First-principles data

* half-Heusler HfIrAs (F-43m, No. 216): PET-OMat-S (machine-learned potential) E_f -0.89 eV/atom
* HfRhBi (F-43m, No. 216): PBEsol E_f -0.66 eV/atom
* ZnSiO3 (Amm2, No. 38): HSE06 E_f -2.29 eV/atom; vs measured: ZnSiO3 (phase not stated): formation enthalpy = -1260 kJ/mol (298 K)
* HfCu4Ga (F-43m, No. 216): PBEsol+SOC E_f -0.14 eV/atom
* SrRhZn (P-6m2): PBEsol E_f -0.26 eV/atom
* LuSbBr6 (C2, No. 5): r2SCAN+D3(BJ) E_f -1.58 eV/atom
* La2RuCuC (P4/mmm, No. 123): PBEsol E_f -0.13 eV/atom
* Rh3PtGa2 (P2/m): optPBE-vdW E_f -0.44 eV/atom
* Sr2Cu2GeSi (P4mm, No. 99): OFR2 (remark: doubtful: it includes the strain energy of another functional's geometry) E_f -0.38 eV/atom
* Sr4Au4Bi3Sb (P-43m, No. 215): HSE06 E_f -0.78 eV/atom
* MgGeS3 (R-3, No. 148): PBEsol E_f -0.70 eV/atom
* Ge2RuNbO6 (R3, No. 146): HSE06 (remark: doubtful: it includes the strain energy of another functional's geometry) E_f -1.62 eV/atom
* MgAu2SnTe4 (I-4): HSE06 E_f -0.35 eV/atom
* SnPbGe3Si3 (Pm): r2SCAN E_f 0.18 eV/atom
* HfAgZn (P-6m2, No. 187): SevenNet-0 (machine-learned potential) E_f -0.10 eV/atom
* YSc4 (I4/mmm): PBEsol E_f 0.06 eV/atom
* ScCdGaAl (Pmmm, No. 47): HSE06 E_f -0.40 eV/atom
* Mg3HgS2Se2 (R3m, No. 160): r2SCAN E_f -1.20 eV/atom
* half-Heusler YPtSb: r2SCAN E_f -1.38 eV/atom
* Sc6AlN7 (I4/mmm): PBEsol E_f -1.92 eV/atom
* CaMoO4 (P2/c, No. 13): GAM (remark: doubtful: it includes the strain energy of another functional's geometry) E_f -2.18 eV/atom; vs measured: CaMoO4 (I41/a): formation enthalpy = -1541.4 kJ/mol, or -2.6626 eV/atom (single crystal, 298 K)
* A15 V3Ga (Pm-3n, No. 223): GAM E_f -0.26 eV/atom
* MoPt2Cu (P4/mmm, No. 123): HSE06 (remark: doubtful: it includes the strain energy of another functional's geometry) E_f -0.33 eV/atom
* RuRh2Ag (P3m1): MS2 (remark: doubtful: it includes the strain energy of another functional's geometry) E_f 0.23 eV/atom